DFT results

Ta₂WMoSe₈ in #187 (ε_[112̄0] = -0.8%, uniaxial) was studied in r2SCAN+D3(BJ), where its computed E_gap equals 0.0 eV.